First-principles data

Q: What does r2SCAN+rVV10 give for (cyclopentadienyl)tris(dimethylamido)hafnium adsorbed on amorphous HfO₂ slab terminated by 6.7 F per nm² (1.19 nm² supercell) (remark: not checked against measurements; one patch of a glass that a learned potential made; the slab has a lower form)?
A: The molecular adsorption energy (negative if bound) is -2.39 eV.

Q: What does transition-state theory on optB88-vdW//r2SCAN+rVV10 give for the reaction [C4H9S]* + ZrCp(NMe2)3 → NMe2* + [C4H9S]Zr(C5H5)(NMe2)2 (ZrCp(NMe2)3 = (cyclopentadienyl)tris(dimethylamido)zirconium) at a full inhibitor layer of butanethiol (bound by BuSH → C4H9S* + ½ H2; 5.6 per nm²), less one molecule per cell, on bare TiN(100) surface (surface cell area 1.78 nm², p = 10 Pa) (remark: not checked against measurements; from a constrained structure, not a true saddle; its electronic state is in doubt; the reference layer relaxed to a lower form; with estimated vibrations)?
A: The Arrhenius activation energy of the reaction from the adsorbed state (250 °C) is 4.84 eV and the log10 of the rate constant of the reaction from the adsorbed state in s⁻¹ (250 °C) is -38.5.

Task: estimate the transition-state theory on ωB97M-V//r2SCAN+rVV10 result for HfCl4 adsorbed on a full inhibitor layer of phenol (bound by phenol + OH* → C6H5O* + H2O; 4.1 per nm²), less one molecule per cell, on amorphous SiO₂ surface bearing 4.1 OH groups per nm² (surface cell area 1.45 nm², p = 10 Pa) (remark: not checked against measurements; one patch of a glass that a learned potential made; the slab has a lower form; with estimated vibrations).
Answer: log10 of the equilibrium fractional coverage by the intact molecule, ignoring reactions (250 °C) -6.8

Q: What does r2SCAN+rVV10 give for tetrakis(dimethylamido)hafnium adsorbed on a full inhibitor layer of CF3C2H4SH (bound by CF3C2H4SH → C3H4SF3* + ½ H2; 6.1 per nm²), less one molecule per cell, on clean W(110) surface (1.48 nm² supercell) (remark: not checked against measurements; the reference layer relaxed to a lower form)?
A: The molecular adsorption energy (negative if bound) is -0.63 eV.

Task: estimate the rev-vdW-DF2//r2SCAN+rVV10 result for the reaction [C4H10Si]* + Ru(tmm)(CO)3 → [C4H10Si]Ru(tmm)(CO)2* + CO (Ru(tmm)(CO)3 = tricarbonyl(trimethylenemethane)ruthenium) at a full inhibitor layer of butylsilane (bound by SiH3(nBu) → SiC4H10* + H2; 6.3 per nm²) on clean Ru(0001) surface (1.57 nm² supercell) (remark: not checked against measurements; from a constrained structure, not a true saddle; the reference layer relaxed to a lower form).
Answer: transition-state energy (relative to the separated reactants) 9.18 eV and activation barrier (from the adsorbed state) 9.49 eV

Task: estimate the optB88-vdW//r2SCAN+rVV10 result for the reaction MoO2(acac)2 → MoO2(acac)* + acac* (MoO2(acac)2 = bis(acetylacetonato)dioxomolybdenum) on bare Cu(111) (1.48 nm² cell) (remark: r2SCAN+rVV10 missed its lab check on barriers; a higher saddle may lie on the way; crowded by its periodic images; the saddle may be that of another motion).
Answer: activation barrier (from the adsorbed state) 1.49 eV and transition-state energy (relative to the separated reactants) -0.12 eV